Task: estimate the GGA-PBEsol result for tetragonal O$_{6}$PbSrTi$_{2}$ (I$\bar{4}$2m) ((001) biaxial strain, ε = +3%).
Answer: strain energy 19.78 meV/atom and mean in-plane normal stress in the tension-positive convention 8.918 GPa

Task: estimate the HSE06@PBE result for Al4PAs2Sb (Pmm2) (+0.5% uniaxial strain along [001]).
Answer: theoretical lowest direct band-gap energy E$_{dir}$ 1.625 eV

Task: estimate the SevenNet-l3i5 (machine-learned potential) result for tetragonal Al$_{2}$As$_{3}$Ga (I$\bar{4}$m2) ((110) biaxial strain, ε = +1%).
Answer: strain energy 1.280 meV/atom and mean in-plane normal stress in the tension-positive convention 0.862 GPa

Q: What does GGA-PBEsol give for orthorhombic ordered Cd$_{0.5}$Hg$_{0.5}$Se (Pmn2$_{1}$)?
A: The unit-cell edge length a is 4.328 angstrom, the b-axis length is 8.646 angstrom, the unit-cell edge length c is 6.111 angstrom, the calculated density is 6.840 g cm⁻³, the ⟨d$_{NN}$⟩ is 2.643 angstrom and the minimum pair distance r$_{min}$ around Hg sites is 2.655 angstrom.

Q: What does PET-OMat-S (machine-learned potential) give for tetragonal Be$_{2}$Cd$_{3}$S$_{4}$Te (I$\bar{4}$m2)?
A: The single-crystal elastic constant C44 is 13.74 GPa, the polycrystalline Poisson's ratio ν (Hill average) is 0.372, the longitudinal wave speed c$_{L}$ in a polycrystal is 4.296 km/s, the polycrystalline transverse sound velocity is 1.941 km/s and the elastic-constant Debye temperature T$_{D}$ is 230.8 K.

Task: estimate the optB88-vdW result for TaNbO5 (P2/m) (+1.2% biaxial strain in the (001) plane) (remark: doubtful).
Answer: direction-averaged hole mass m$_{h}$ (harmonic mean) 4.726 m_e

Q: What does r²SCAN give for hexagonal HfMoN$_{2}$ (P$\bar{6}$m2) (uniaxially strained by +1.6% along [1$\bar{1}$00], zero transverse strain)?
A: The theoretical energy gap is 0.00 eV.

Task: estimate the GFN1-xTB (tight binding) result for rock-salt PbTe.
Answer: bulk elastic modulus 96 GPa
As measured, it has a bulk modulus of 41 GPa (cubic, polycrystal, 293 K).